Simulation summary

At the rev-vdW-DF2 level, CH2C(CH2)NCHC on Si-terminated NiSi2(111) with 15.6 preadsorbed Si atoms per nm² (lateral cell area: 1.15 nm²) (remark: the surface itself rearranges) shows a nearest-neighbour C_ads–Si_surf distance of 1.84 Å, a length of the longest C-C bond within the adsorbed species of 1.49 Å and a maximum C-N bond length within the adsorbate of 1.39 Å.
At the rev-vdW-DF2 level, CHNH2/Mo5Si3(110) (Si-terminated) shows a nearest-neighbour C_ads–Si_surf distance of 1.93 Å, a nearest-neighbour N_ads–Mo_surf distance of 2.29 Å, a r(C–H) within the adsorbate of 1.10 Å, a r(C–N) within the adsorbate of 1.49 Å and a r(N–H) within the adsorbate of 1.03 Å.